{"formula": "Nb2/Cu(100)", "case": "putative global minimum, unreacted with the surface", "xc": "GGA-PBEsol", "remark": "the same calculation in r2SCAN+rVV10 missed its lab check", "energy released per atom when isolated adatoms aggregate into the cluster (positive if exothermic) [eV]": 1.37, "E_detach (one atom to an isolated adatom) [eV]": 2.73, "per-atom energy with the bulk metal as zero [eV]": 1.94}
{"formula": "clean NiAl(110) surface", "case": "ordered monolayer of the thiol C12H23F3S (R-SH → RS* + ½ H2, R = 12,12,12-trifluorododecyl), coverage 2.89 molecules nm⁻², 1 per surface cell", "xc": "optB88-vdW on rev-vdW-DF2 geometries", "remark": "not checked against measurements", "monolayer formation energy per molecule from the uncoated substrate and the vapor (negative values favorable) [eV]": -2.58}